{"formula": "gas-phase dissociative ionization e⁻ + TePhCl → TePh⁺ + Cl + 2 e⁻", "xc": "B2GP-PLYP-D3(BJ)//ωB97X-D3(BJ)", "remark": "not checked against measurements", "thermochemical onset at 0 K [eV]": 10.43}
{"formula": "hydroxylated m-HfO2(-111) surface with terminal OH, bridging OH and H2O coverages of 2.3, 2.3 and 2.3 nm⁻²", "case": "C atom (bonded to H and 2 C; one of 3 alike) of intact adsorbed pyridine, surface coverage 0.76 nm⁻²", "xc": "r²SCAN ΔSCF on r²SCAN+rVV10 geometries", "remark": "not checked against measurements", "C 1s core-level shift with respect to C with H and 2 C neighbors in free pyridine, mean over 3 such atoms [eV]": -0.16, "initial-state part of the C 1s shift (relative to C bonded to H and 2 C in gaseous pyridine, a mean over 3 such atoms) [eV]": 0.94, "final-state (screening) part of the C 1s shift (relative to C bonded to H and 2 C in gaseous pyridine, a mean over 3 such atoms) [eV]": -1.10}
{"formula": "Ge(110), with one H on each top Ge atom, after adsorbing 4.4 HF per nm²", "case": "1.36 nm² cell", "xc": "r²SCAN+rVV10", "remark": "a rebuilt layer, which a real surface needn't reach; this method missed its lab check on level shifts", "valence band edge of the top half of the slab, referenced to the vacuum level [eV]": -5.01, "LUMO level of the upper half of the slab relative to vacuum [eV]": -3.80}
{"formula": "an SnS-type monolayer of SnSe", "case": "at -2% strain along the armchair axis with the other axis held, in a form that is relaxed from a start with the two planes slid opposite ways, and the metals close together between the chalcogens, on the polar form's lattice", "xc": "DFT (LDA)", "remark": "not checked against measurements; it has no polar well", "energy relative to the polar phase [meV per 4-atom cell]": 367.41}
{"formula": "amorphous 2:1:1 indium-gallium-zinc oxide", "case": "In atom (bonded to 6 O; 3.15 Å from the defect) at interstitial H (charge -1; as H on metal; nearest metals In at 1.8 Å, In at 1.9 Å, Zn at 2.7 Å, Zn at 3.0 Å and In at 3.2 Å)", "xc": "DFT-r2SCAN", "remark": "such values missed their lab check, which had only other elements; a learned potential made the glass; usually not the lowest form at this charge", "¹¹⁵In quadrupolar coupling constant C_Q [MHz]": -167, "EFG asymmetry parameter η": 0.79}
{"formula": "gas-phase conversion of Ta(NH2)F4 to Ta(NH2)2F3 via protonolysis by NH3 with release of HF", "xc": "PW6B95-D3(BJ)//ωB97X-D3(BJ)", "remark": "the same calculation in ωB97M-V missed its lab check on transition metals' reaction enthalpies", "enthalpy change from reactants to products at 298 K [kJ mol⁻¹]": 75.0}
{"formula": "(101) facet of SiO2 in the α-cristobalite phase capped with 4.9 NH2 per nm²", "case": "N atom (in C6H18N3Zr; bonded to 2 C and Zr; one of 3 alike) of the adsorbed product of the step N-H* + Zr(NMe2)4 → N-Zr(NMe2)3* + HNMe2, surface coverage 0.61 nm⁻²", "xc": "r²SCAN+rVV10", "remark": "one of several forms of this termination; the surface is metastable, as it has a lower form; the product may have lower forms", "shortest N–C bond length [angstrom]": 1.44, "N-C bond length (max) [angstrom]": 1.45, "nitrogen–zirconium bond length [angstrom]": 2.09, "height along the surface normal, measured from the adsorbate-free slab's topmost heavy atom [angstrom]": 2.1}
{"formula": "the reaction SiHCl3* → SiHCl2* + Cl* on Si-terminated PtSi(011) (axes b < a < c) precovered with 15.8 Si per nm²", "case": "1.58 nm² cell", "xc": "harmonic transition-state theory on optB88-vdW//rev-vdW-DF2", "remark": "the same calculation in rev-vdW-DF2 missed its lab check on clean surfaces' barriers; the surface itself rearranges; the layer rearranges into a lower form than its reference; the layer rearranges into a higher form than its reference, and a lower one may exist; the search may have missed a lower arrangement of the layer; the saddle is mainly another motion than the bond's breaking", "base-10 logarithm of the per-site reverse rate constant in s⁻¹ at 300 °C and unit coverages": -3.1}
{"formula": "hexagonal InN", "case": "O_i, defect charge +1, spin magnetic moment 1 μB", "xc": "HSE06 (partly with r²SCAN force constants) + T-matrix", "remark": "not checked against measurements; the defect's scattering is probably a little low; a charged defect's resonance can depend on the cell's size; leaves out scattering by the defect's spin or reorientation; from a small supercell, whose images affect the defect strongly; rough, as an atom is too loosely held to be harmonic", "lowest phonon scattering resonance frequency (sharp or broad) from phase-shift analysis [THz]": 2.4}
{"formula": "Ru grown on Ru(10-11) by thermal ALD from alternating Ru(C6H6)(chd) and O3 pulses", "case": "doses: 10 Pa for 2 s then 100 Pa for 10 s, with 5 s purges, chd: 1,3-cyclohexadiene", "xc": "a mean-field microkinetic model on optB88-vdW//rev-vdW-DF2 (worse than guessing on published processes)", "remark": "this model missed its lab check; the model has no sink for the precursor's carbon, so any that stays limits growth; saturation is unsure, as dense layers rebuild the surface; self-limited growth, with solid RuO2 favoured", "net Ru GPC at 300 °C [atoms/nm²]": 1.7}
{"formula": "[TaO(C2H4NO2)2(OH)2]− in water", "case": "pentagonal bipyramidal, singlet, ligand bound by 2 amine N and 2 carboxyl O; ligand, in any protonation state: glycinate", "xc": "ωB97M-V/SMD//B3LYP-D4 with no outer waters", "lowest Wiberg bond index (WBI) among the Ta–carboxyl O bonds": 0.44, "WBI_max for Ta–O(carboxyl)": 0.46, "Wiberg bond index between Ta and the amine N of the ligand": 0.40, "Wiberg index of the tantalum–oxo bond": 1.58, "lowest Ta–hydroxide bond order (Wiberg)": 0.53, "highest Wiberg bond index (WBI) between Ta and a hydroxide ligand": 0.73}
{"formula": "wurtzite GaN with Zn on 12.5% of the cation sites and Ge on 12.5% of the cation sites", "case": "stress-free, one quasi-random Ga36Zn6Ge6N48 cell, single domain", "xc": "r²SCAN+rVV10", "remark": "not checked against measurements", "stiffness coefficient C11 [GPa]": 347, "stiffness coefficient C12 [GPa]": 133, "stiffness coefficient C13 [GPa]": 97, "stiffness coefficient C33 [GPa]": 382, "stiffness coefficient C44 [GPa]": 91}
{"formula": "formation of OH* and H* from H2O* on the Rh(111) slab with EtCp preadsorbed at a surface density of 1.9 nm⁻²", "case": "cell cross-section 1.57 nm^2", "xc": "optB88-vdW//rev-vdW-DF2", "remark": "the same calculation in rev-vdW-DF2 missed its lab check on clean surfaces' barriers; it binds differently on the clean surface; the clean surface's cell may differ in width", "ΔETS relative to the clean surface (gas-phase reference for both) [eV]": -0.15}
{"formula": "single H atom inserted into amorphous Ta50C25N25", "case": "not ZPE-corrected, mean across cells", "xc": "DFT-r2SCAN", "remark": "not checked against measurements; a cell of the glass isn't fully settled; a learned potential made the glass", "incorporation energy per atom at the most stable site (H2 gas reference) [eV]": -0.50}
{"formula": "the aqueous cleavage of the Ta-O bond of TaO(OH)2-OTaO(OH)2 (a cluster model of Ta2O5) by HF", "case": "2 further explicit waters, etchant at 1 mol/L, a path on which the metal first binds the new group", "xc": "PBE0-D3(BJ)/SMD//B3LYP-D4", "remark": "this method missed its lab check; the vibrations don't confirm a saddle; includes the metal's uptake of water; the metal may hold too few waters; forms with a further bridge, which can be much lower, were left out", "ΔG‡(TS2) with respect to the separated reactants for Ta–O bond scission at 25 °C [kJ mol⁻¹]": -15.8}
{"formula": "orthorhombic GeSe", "case": "Ce on Ge's site, with chemical potentials relative to the elements of 0 eV for Ce and 0 eV for Ge", "xc": "r²SCAN+rVV10 with HSE06 band edges", "remark": "not converged with the cell's size; not checked against measurements", "formation energy at the VBM for charge state +2 [eV]": -4.50, "formation energy at the VBM for charge state +1 [eV]": -4.70, "E_form (EF at midgap) [eV]": -4.02}
{"formula": "cubic GaAs", "sg": "F-43m, no. 216", "case": "interstitial Cu at the Ga core of the Frank partial of vacancy type, partial with b = 1/3⟨111⟩ bounding a (111) stacking fault, ξ ∥ ⟨110⟩, lowest-energy core of those found, 1 defect per 16.0 Å of line length", "xc": "DFT-r2SCAN", "shortest interatomic distance from Cu in the bulk crystal (charge state +1) [angstrom]": 2.50, "Löwdin partial charge of Cu in the bulk for the +1 charge state [e]": 0.84}
{"formula": "Al on Ga's site with added F near the interface of amorphous Al2O3 on amorphous InGaZnO4", "case": "0.4 Å into the amorphous InGaZnO4 from interface 1", "xc": "TASK", "remark": "one site in one model; the glass itself may hold the carrier; includes a wider rearrangement of the stack; involves a charge at which the stack's own anions bond to each other; the same calculation in HSE06 missed its lab check", "(+2/-1) charge transition level above the VBM of amorphous InGaZnO4 [eV]": 0.75}
{"formula": "gas-phase abstraction from Al(CH3)3 by atomic oxygen to form Al(CH2)(CH3)2 and OH", "xc": "PBE0-D3(BJ)//ωB97X-D3(BJ)", "enthalpy change from reactants to products at 298 K [kJ mol⁻¹]": -23.6}
{"formula": "InP (110) surface, no adsorbates", "case": "etch step *PH2 + *PH → *P + PH3(g) (PH3 forming from PH2 and a neighbouring PH; once the site has reacted with 3 HF), 1.47 nm^2 surface supercell", "xc": "r²SCAN+rVV10", "remark": "not checked against measurements; the initial surface may have a lower form; the reference surface relaxed to a lower form", "reaction energy to the separated products [eV]": 2.02, "energy change of the surface reaction up to the adsorbed products, without desorption [eV]": 0.93}
{"formula": "amorphous 3:1:2 indium-gallium-zinc oxide", "case": "Zn atom (neighbours O at 2.02, 2.05, 2.06 and 2.06 Å; H at 1.74 Å; nearest metal In at 2.99 Å; 1.74 Å from the defect) at interstitial H (charge -1; as H on metal; nearest metals Zn at 1.7 Å, In at 1.8 Å, In at 2.8 Å, In at 2.8 Å and Ga at 3.4 Å)", "xc": "r²SCAN ΔSCF", "remark": "not checked against measurements; a learned potential made the glass; usually not the lowest form at this charge; without the cell's charged background, about 0.2 eV higher per unit of positive charge", "XPS chemical shift ΔEb of the Zn 2p level relative to its mean in the defect-free film [eV]": 0.07}
{"formula": "MoCl5 adsorbed on hydroxylated β-Ga2O3(010), with 5.8 terminal OH and 5.8 bridging OH per nm²", "case": "coverage 0.73 per nm², reacted: MoOCl5 (with O from the surface, on Ga)", "xc": "ωB97M-V//r²SCAN+rVV10", "remark": "not checked against measurements; other products may be lower", "reaction energy for chemisorption from the gas, with reaction at the surface (negative = exothermic) [eV]": -2.87}
{"formula": "a single Hf adatom at a close-packed step of V(110)", "xc": "DFT-PBEsol", "remark": "the same calculation in r2SCAN+rVV10 missed its lab check on barriers", "diffusion barrier for hops on the terrace above the step [eV]": 0.101, "diffusion barrier for hopping along the lower step edge [eV]": 0.212, "step-descent barrier by hopping, from the upper step edge [eV]": 1.306, "Ehrlich–Schwoebel barrier for hopping (step-descent saddle energy minus terrace saddle energy) [eV]": 1.336, "energy barrier for an adatom at the upper step edge to descend by exchange with a step-edge atom [eV]": 0.292, "ESB for descent by exchange (descent transition state relative to terrace transition state) [eV]": 0.322}
{"formula": "heavily scandium-doped GaAs (F-43m, 1.4×10²¹ dopant atoms/cm³ on 6.25% of the gallium sites)", "case": "neutral dopants on a regular lattice, r2SCAN cell of the dopant-free crystal, SOC off", "xc": "TASK on r²SCAN geometries", "remark": "not checked against measurements", "root-mean-square matrix element for electron scattering by dopants, multiplied by the cell volume, at wavevector transfer 1.11 Å⁻¹ and 0.41 eV from the band edge [eV Å³]": 72}